Calculated properties

Crystal & Space group & Case & Theory & Remark & Result \\
\hline
(1 0 1) ScHf4Zn5 surface & #123 & 9.6 Å film & r2SCAN+SOC & - & work function 3.89 eV \\
Mn7Fe9 & #221 & Cu_Fe defect (next to 8 Fe), 1 in 18 & GGA-PBEsol & - & cell parameter a 5.551 angstrom; ⟨dNN⟩ (dopant site, 8-fold coordination) 2.441 angstrom; volume change per atom 0.049 % \\
MgYNiCu & F-43m & neutral Ni vacancy, 32-atom cell, from the pure elements & PET-OMat-S (machine-learned potential) & - & energy of formation 0.54 eV \\
(11-20) Pt2NiCuAl6 surface & #156 & 4.1 Å film & HSE06 hybrid DFT & doubtful & density of electronic states g(E) within roughly 0.2 eV on either side of the Fermi level 0.307 states/eV per atom \\
Au2Ag8Zn & #12 & - & HSE06 hybrid DFT & - & density of electronic states g(E) within roughly 0.4 eV on either side of the Fermi level 0.227 states/eV per atom \\
La3ScO6 & #38 & - & r2SCAN meta-GGA & - & formation energy from the elements -3.70 eV/atom \\
AlBN2 & #156 & V_N[0] defect (next to 1 B), 36-atom cell, from the pure elements & GGA-PBEsol & - & energy of formation 4.63 eV \\
Ag5Sn & - & (010)-oriented slab, about 9 Å thick ({110} on the underlying cubic axes), with Au for the outermost Ag & GGA-PBEsol & - & mean nearest-neighbour (NN) spacing 2.768 angstrom; thickness between the outermost atoms 6.994 angstrom; first-neighbor distance from a substitutional site to the film's host atoms 2.732 angstrom \\
(1 0 0) Pd2Au8Ag surface & #12 & 14.0 Å film & HSE06 hybrid DFT & - & work function 4.85 eV \\
(1 0 1) Lu2BiO2 surface & #139 & 10.9 Å film & GGA-PBEsol & doubtful & density of electronic states g(E) within roughly 0.2 eV on either side of the Fermi level 0.077 states/eV per atom \\
CsBeCl3 & #12 & Se_Cl defect (3-fold site), 1 in 18 & SCAN+rVV10 & - & net spin magnetic moment per cell 1.001 μ_B; maximum local spin moment 0.538 μ_B \\
KCdAs & P4/nmm & (100) surface, 9.0 Å film & TASK & - & EA 1.25 eV \\
ZrPt8 & #12 & - & GGA-PBEsol & - & volume 15.4 Å3/atom \\
Zr10IrSb5 & #5 & - & r2SCAN meta-GGA & - & density of electronic states g(E) within roughly 0.4 eV on either side of the Fermi level 0.728 states/eV per atom \\
(1 1 0) MnGaB surface & #65 & 5.5 Å film & HSE06 hybrid DFT & doubtful: the cells may be in different spin or electronic states, so their differences needn't come from the stated change & density of electronic states g(E) within roughly 0.2 eV on either side of the Fermi level 0.118 states/eV per atom; spin polarization P close to the Fermi level 2.61 % \\
LiLa2FeO6 & #148 & - & r2SCAN meta-GGA & not the ground state & maximum local spin moment 2.456 μ_B \\
(1 1 0) Zr2Ti2VN5 surface & #107 & 4.4 Å film & r2SCAN meta-GGA & - & mean nearest-neighbour (NN) spacing 2.069 angstrom; film thickness (nucleus to nucleus) 2.376 angstrom; shortest interatomic distance 1.998 angstrom \\
(0 1 0) CuMnBiSe3 surface & #11 & 7.9 Å film & HSE06 hybrid DFT & not the ground state & mean nearest-neighbour (NN) spacing 2.522 angstrom; film thickness (nucleus to nucleus) 7.376 angstrom; shortest interatomic distance 2.344 angstrom \\
FeCo2Ni2 & #107 & - & GGA-PBEsol & - & wavenumber of the lowest-lying optical phonon at the Brillouin zone centre (negative if imaginary) 128.7 cm-1 \\
Ni6InSn & #187 & In_Ni[0] defect (site 1 of 2), 24-atom cell & HISS & - & density of electronic states g(E) within roughly 0.4 eV on either side of the Fermi level 0.335 states/eV per atom \\
Ga3B2NP4 & #160 & - & MACE-MPA-0 (machine-learned potential) & - & formation energy from the elements -0.14 eV/atom \\
Au8Ag3In2 & #65 & Ge_In defect, 1 in 4 & HISS & - & density of electronic states g(E) within roughly 0.4 eV on either side of the Fermi level 0.254 states/eV per atom \\
Sc3Pt2Ga3 & - & (10-10) film, about 12 Å thick (on the ordered crystal's own axes) & GGA-PBEsol & - & cell parameter a 3.330 angstrom; cell length b 7.032 angstrom; mean nearest-neighbour (NN) spacing 2.683 angstrom; thickness between the outermost atoms 10.44 angstrom \\
Ca2MnO4 & - & (010)-oriented slab, about 14 Å thick (on the ordered crystal's own axes), with Pb for the outermost Ca & DFT-LDA & - & EA 4.18 eV \\
PbHgSe2 & #156 & - & HSE06 hybrid DFT & - & volume 30.1 Å3/atom \\
(1 1 0) orthorhombic Mo2C surface & - & 3.7 Å film & HSE06 hybrid DFT & doubtful: it includes the strain energy of another functional's geometry & E_surf 3.06 J/m^2 \\
chalcopyrite CuAlS2 & I-42d & Mo substituting for Al, 1 in 8 & r2SCAN+rVV10 & - & substitution energy E_sub 3.36 eV \\
6H-ZnS & P63mc & Sc substituting for Zn (site 2 of 3), 1 in 18 & r2SCAN meta-GGA & - & substitution energy E_sub -0.51 eV \\
Ti7CN6 & #12 & V_N[0] defect (site 2 of 3), 42-atom cell, from the pure elements & GGA-PBEsol & - & energy of formation 2.73 eV \\
Pt5AlSi & #123 & - & r2SCAN meta-GGA & - & cell parameter a 3.909 angstrom; c-axis length 6.899 angstrom \\
tetragonal perovskite SrHfO3 & - & Au_Hf defect, 1 in 8 & TM & doubtful: it includes the strain energy of another functional's geometry & substitution energy E_sub 11.84 eV \\
HfTiPt2Se8 & #10 & - & r2SCAN+D3(BJ) & - & density of electronic states g(E) within roughly 0.4 eV on either side of the Fermi level 0.195 states/eV per atom \\